Computed values

Formula	Space group	System	Method	Remark	Result	lab value
Ca4Zr4S7O5	P1	-	SevenNet-l3i5 (machine-learned potential)	doubtful: the cell and its end members may not have kept one structure	ΔE_mix vs. Pnma CaZrO3 and Pnma CaZrS3 98.56 meV/atom	-
ordered Ge0.5Si0.5O2	Cmmm	-	vdW-DF-cx	-	computed energy band gap 2.45 eV	-
Sn3PtS2Se6	-	sheet	r²SCAN	-	computed energy band gap 1.28 eV	-
MoVS4	P-6m2	W_Mo defect, substituted fraction x = 1/4	PBE+D3(BJ)	-	substitutional energy 0.16 eV	-
(100) NiCo2Si6 surface	Immm	5.7-Å-thick slab	PET-MAD-S 1.6 (machine-learned potential)	-	surface formation energy 1.80 J m⁻²	-
(111) La3Ga surface	Pm-3m	11.4-Å-thick slab	GGA-PBE	-	surface formation energy 0.71 J m⁻²	-
Li4CuFeCl8	C2/m	Se_Cl defect (next to 1 Fe and 4 Li), 12.5% Se-doped	BLYP	doubtful	N(E) within ~0.4 eV of E_F 0.316 states/eV per atom; spin polarisation in the vicinity of the Fermi level -41.87 %	-
(10-10) HfTa2C3 surface	P-3m1	5.5-Å-thick slab	GGA-PBE	-	WF 4.53 eV	-
Si12ON15	Pm	-	HSEsol	-	computed max. energy gap near E_F 4.677 eV; computed occupied-unoccupied gap 0.000 eV	-
Rh (rhodium)	-	(001)-oriented surface, 20.9-Å-thick slab	GGA-PBEsol	-	WF 5.18 eV	Rh (Fm-3m): work function = 4.98 eV (thermionic)
Ti2N2ClBr	-	neutral Ti vacancy (site 2 of 2) in a sheet, 24-atom cell	GGA-PBEsol	doubtful: the moment doesn't fit the electron count, so bands are partly filled on this k-mesh	net magnetic moment of the simulation cell (spin only) 3.499 μB; largest on-site spin moment 0.616 μB	-
Mg2OsH6	Fm-3m	Sc substituting for Mg, 1 in 8	HSE	doubtful	net magnetic moment of the simulation cell (spin only) 0.500 μB; largest on-site spin moment 0.071 μB	-